Calculated properties

vacancy of O at the head-to-tail 90° domain wall on (011) in polar orthorhombic (Pca21) HfO2, a twin that exchanges b and c, by the operation (a,c,b), charge 0, defect at (0.25, 0.75, 0.25) of the non-polar parent's cell, O site 3-fold in one domain and 4-fold in the other, one defect per 74 Å² of wall, wall moving with oxygen staying in its cation tetrahedron by LDA on r2SCAN+rVV10 geometries (remark: not checked against measurements) -> barrier to domain-wall motion in the defect-free reference, same wall area 0.088 eV
Gd in place of Zr at the 180° domain wall on (100) in polar orthorhombic (Pca21) ZrO2, with the tetragonal pattern kept and the polar layers in register, charge -1, defect at (0, 0, 0) of the non-polar parent's cell, one defect per 51 Å² of wall, wall moving with oxygen staying in its cation tetrahedron by r2SCAN on r2SCAN+rVV10 geometries (remark: not checked against measurements; depends on the cell's width) -> barrier to domain-wall motion in the defect-free reference, same wall area 0.182 eV